HLE17 gives ordered MgS$_{0.25}$Se$_{0.5}$Te$_{0.25}$ [C2] an electron effective mass m* of 0.27 m0.
rMS-RPBEl predicts that InAu$_{5}$ [R32] has a ΔE$_{f}$ of -0.10 eV per atom.
r2SCAN+D3(BJ) gives In$_{2}$HgO$_{4}$ [Fd$\bar{3}$m] (remark: doubtful: it includes the strain energy of another functional's geometry) a ΔE$_{f}$ of -1.47 eV per atom.
r2SCAN predicts that SrAg$_{4}$CS [P$\bar{6}$m2] (fixed Na$_{4}$SrCS cell) has an average nearest-neighbor distance of 2.417 Å and an average first-shell bond length around the Ag site of 3.048 Å.
LDA gives TiNbMo2O6 [R3] (remark: doubtful: it includes the strain energy of another functional's geometry) a ΔE$_{f}$ of -2.58 eV per atom.
vdW-DF2 predicts that AlTlCs$_{2}$Cl$_{6}$ [Fm$\bar{3}$m] has a computed bandgap of 3.60 eV.
SevenNet-l3i5 (machine-learned potential) gives Al$_{5}$AuNi$_{2}$ [P2] (remark: without LO-TO splitting) a maximum zone-center phonon frequency (no LO-TO splitting) of 389 cm-1.
PBEsol gives Sr$_{2}$NCl [R$\bar{3}$m] (fixed Ca$_{2}$NCl cell) (remark: without LO-TO splitting) a maximum zone-center phonon frequency (no LO-TO splitting) of 467 cm-1.
LDA gives CH$_{6}$BF$_{4}$N$_{3}$ [R3m] (at 2 gigapascals) a directionally averaged hole effective mass (harmonic mean) of 3.023 m0.
r2SCAN predicts that Al$_{4}$CoTi$_{2}$ [Cm] has an atomic volume of 14.8 Å3/atom.
PBEsol+DMFT predicts that NiAg$_{8}$ [I4/mmm] has a maximum PM-phase persistent d-shell moment of 0.371 Bohr magnetons, a max. instantaneous d moment of 0.979 Bohr magnetons and a quasiparticle mass enhancement of 1.576.
optB88-vdW predicts that W$_{2}$NbS$_{6}$ [Cm] (fixed NbW$_{2}$Se$_{6}$ cell) has a near-Fermi-level density of states (DOS, window half-width ≈ 0.2 eV) of 0.278 states/eV per atom.
PBEsol gives K$_{4}$HF$_{3}$ [Pm$\bar{3}$m] a ΔE$_{f}$ of -2.09 eV per atom.
HSE06 gives Ga$_{5}$N$_{2}$PAs$_{2}$ [R3m] a near-Fermi-level density of states (DOS, window half-width ≈ 0.2 eV) of 0.043 states/eV per atom.
PET-OMat-S (machine-learned potential) gives SnCd$_{4}$Se$_{5}$ [R$\bar{3}$m] a K$_{0}$ of 56 GPa.
r2SCAN predicts that InTe [Fm$\bar{3}$m] has a K$_{0}$ of 47 GPa. In the lab, it shows a bulk modulus of 69.7 GPa (6-coordinate).
r2SCAN-L predicts that NiAs-type MgS [P63/mmc] has an energy per atom referenced to the P63mc structure of 7.02 meV/atom.
LDA gives AlRh$_{2}$W [P4/mmm] ((100)-plane biaxial strain: -1%) a computed bandgap of 0.00 eV.
SevenNet-0 (machine-learned potential) gives TaCu8 [I4/mmm] (remark: without LO-TO splitting) a maximum zone-center phonon frequency (no LO-TO splitting) of 203 cm-1.
LDA gives orthorhombic UFeS₃ [Cmcm] (+2.4% axial strain along [001] at fixed cross-section) a net magnetic moment μ of 0.40 μ_B/atom.
BLYP+SOC predicts that CoRu2Ag [P4/mmm] (on the lattice of CoRu2Cu) has a computed bandgap of 0.00 eV.
SevenNet-l3i5 (machine-learned potential) predicts that ordered AlGaS$_{2.5}$Se$_{0.5}$ [C2] ((001)-plane biaxial strain: -1.5%) has a ΔE vs. the undeformed cell of 4.966 meV/atom and a mean in-plane stress σ$_{∥}$ (positive = tensile) of -2.892 GPa.
PBEsol gives PbSr$_{2}$B$_{3}$P$_{3}$O$_{15}$ [C2] (+3% [100] uniaxial strain, lateral dimensions fixed) a ΔE vs. the undeformed cell of 4.360 meV/atom and a σ (uniaxial, tension positive) of 4.267 GPa.
PBEsol predicts that Fe$_{3}$GaBa$_{2}$O$_{8}$ [P3] (remark: not the ground state) has a net magnetic moment μ of 1.07 μ_B/atom.